Calculated properties

In2Pd4CaBa (space group #187) by r2SCAN meta-GGA -> CIE 1976 lightness 77, CIE 1976 a* coordinate -3, CIELAB b* (+ yellow, − blue) 10, CIELAB chroma 10
BiY6Te5 (space group #12) by r2SCAN+rVV10 -> Fermi-level DOS including spin-orbit effects 0.51 per eV per atom
Nb2SiS10 (space group #18) by r2SCAN+rVV10 shifted to the HSE06 gap -> refractive index along the a axis at 589 nm 2.74, refractive index at 589 nm for light polarized along b 2.39, c-axis refractive index at 589 nm 2.63
Sr3La3ScSe8 (space group R-3m) by r2SCAN+rVV10 -> density of states at the Fermi energy 0.33 per eV per atom
Pt2PdGe4 (space group #12) by r2SCAN meta-GGA -> CIE 1976 lightness 80, CIE 1976 a* coordinate -1, CIELAB b* (+ yellow, − blue) 7, CIELAB chroma 7
Al4Ag4Ca (space group #87) by r2SCAN meta-GGA -> imaginary part of the interband dielectric function at 0.5 eV 9.1, imaginary part of the interband dielectric function at 0.75 eV 22, imaginary part of the interband dielectric function at 1 eV 33, imaginary part of the interband dielectric function at 1.25 eV 43, imaginary part of the interband dielectric function at 1.5 eV 40, imaginary part of the interband dielectric function at 2 eV 29
Zn5Mg7Ba (space group #44) by r2SCAN meta-GGA -> plasma frequency 4.21 eV, rms band velocity at the Fermi level 6.43 ×10⁵ m/s, ρ0λ product 19.3 ×10⁻¹⁶ Ω m², smallest principal plasma frequency 3.57 eV, ħω_p (max) 5.21 eV, resistivity scaling figure of merit ρλ for the best axis 13.4 ×10⁻¹⁶ Ω m²
Pd4S (space group P-421c) by r2SCAN meta-GGA -> average volume per atom 14.9 A^3/atom
VAgRbTe3 (space group #11) by r2SCAN+rVV10 -> modulus of the V atomic spin moment with SO coupling 1.80 Bohr magnetons, modulus of the Te atomic spin moment with SO coupling 0.13 Bohr magnetons
tetragonal ZrSrO3 by HSE06 hybrid DFT -> theoretical direct gap Eg^dir 5.30 eV, theoretical energy gap including spin-orbit interaction 5.20 eV
Bi4PbTe7 (space group #164) by r2SCAN+rVV10 -> incompressibility 31 GPa
NiSc6Te2 (space group #189) by r2SCAN meta-GGA -> worst-axis resistivity scaling figure of merit ρ0 × λ 43.6 ×10⁻¹⁶ Ω m², spin polarization of the current 20 %
Y3Rh4In7 (space group C2/m) by r2SCAN meta-GGA -> real part ε1 of the complex permittivity for 633 nm light -6.3, absorptive part ε2 of the complex permittivity for 633 nm light 19
SnAuMg2La (space group #107) by r2SCAN meta-GGA -> spectral extent of optical hyperbolicity 0.00 eV, average interband ε₂ between 800 and 2500 nm 29
AgPd2Mg6 (space group #164) by r2SCAN meta-GGA -> number of 4d electrons per palladium atom in filled states 9.7, palladium 4d band centre (filled states only, Fermi level at zero) -3.08 eV, number of 4d electrons per silver atom in filled states 9.9, silver 4d band centre (filled states only, Fermi level at zero) -5.56 eV
Ba2La4Ti5O18 (space group R3m) by r2SCAN meta-GGA -> theoretical band gap 2.89 eV
MoNbSi (space group #189) by r2SCAN meta-GGA -> Nb 4d contribution to N(EF) in states per eV per Nb atom 0.29, Mo 4d contribution to N(EF) in states per eV per Mo atom 0.65, Si 3p contribution to N(EF) in states per eV per Si atom 0.090
SnZnAu2Ba (space group #119) by r2SCAN meta-GGA -> ⟨V_Bader⟩(Ba) 26.7 Å3, ⟨V_Bader⟩(Au) 28.2 Å3, ⟨V_Bader⟩(Zn) 17.0 Å3, ⟨V_Bader⟩(Sn) 23.2 Å3
ZrInCuS3 (space group #63) by r2SCAN meta-GGA -> E(VB) − E(VB−1) 0.16 eV
Rh5HfSc2Si2 (space group #127) by r2SCAN meta-GGA -> number of 3p electrons per silicon atom in filled states 2.7, silicon 3p band centre (filled states only, Fermi level at zero) -4.70 eV
MnPO4·H2O (space group #15) by r2SCAN+U -> electron effective mass along b 12 mₑ, conduction-band effective mass at 3° from the c axis 15 mₑ
HfKCl14 (space group #1) by r2SCAN+rVV10 -> E_f -1.00 eV atom⁻¹
Pt7Ni5 (space group #25) by r2SCAN meta-GGA -> saturation magnetization 0.48 T, degree of spin polarisation at the Fermi energy -36 %
Zn2Ni6C (space group #123) by r2SCAN meta-GGA -> d ln μ/d ln V of the magnetic moment μ 4.95, modulus of hydrostatic compression 200 GPa